Computed values

Co_Mn in FrRbMnF5 (space group #47) (site fraction 1/4) was studied in r2SCAN+rVV10, where its substitution energy equals 2.78 eV.
Ir_Sn in hexagonal Ti3Sn (site fraction 1/6) was studied in r2SCAN, where its substitution energy equals 0.04 eV.